{"formula": "ordered Sc0.6Al0.4N", "sg": "C2/m", "case": "-0.75% uniaxial deformation along [100]", "xc": "DFT (PBEsol)", "average volume per atom [Å³/atom]": 10.0}
{"formula": "Pt2Ni3Cu5", "sg": "C2/m", "xc": "DFT (PBE)", "unit cell dimension a [Å]": 4.470, "lattice parameter b [Å]": 13.06, "lattice parameter c [Å]": 4.501, "crystal density [g/cm^3]": 11.82, "mean NN distance [Å]": 2.562, "interaxial angle β in the conventional cell [degrees]": 109.0}